Simulation summary

## acid hydrolysis of the Si–N bond in the silicon nitride cluster model Si(NHSiH3)2F-NHSiH3 by H3O⁺ in aqueous solution, 3 additional explicit H₂O, etchant at 1 mol L⁻¹, associative reaction path
ωB97M-V/C-PCM//B3LYP-D4 results
remark: this method missed its lab check
free energy of intermediate 2 (an adduct) with respect to the isolated reactants at 25 °C: 26.8 kJ/mol
Gibbs free energy of the third intermediate (adduct) relative to the separated reactants at 25 °C: 40.1 kJ/mol
ΔG for forming the fourth intermediate, an adduct, from the isolated reactants at 25 °C: 2.6 kJ/mol

## the aqueous cleavage of the Si-N bond of Si(NHSiH3)2F-NHSiH3 (a cluster model of silicon nitride) by HF with H3O⁺, 3 further explicit waters, etchant at 1 mol/L, its parts already together, associative path
ωB97M-V/SMD//B3LYP-D4 results
remark: this method missed its lab check
free energy of intermediate 2 (an adduct) with respect to the isolated reactants at 25 °C: -25.1 kJ/mol

## Si–N bond-breaking reaction between HF and Si(NHSiH3)2(NH2)-NHSiH3 (silicon nitride in the cluster approximation) under aqueous conditions, 3 additional explicit H₂O, etchant at 1 mol L⁻¹, associative reaction path
LC-ωPBE-D3(BJ)/SMD//B3LYP-D4 results
remark: this method missed its lab check
free energy of intermediate 2 (an adduct) with respect to the isolated reactants at 25 °C: 27.6 kJ/mol
Gibbs free energy change at 25 °C from the isolated reactants to the third transition state (transfer of hydrogen): 29.9 kJ/mol
Gibbs free energy of the third intermediate (adduct) relative to the separated reactants at 25 °C: -7.3 kJ/mol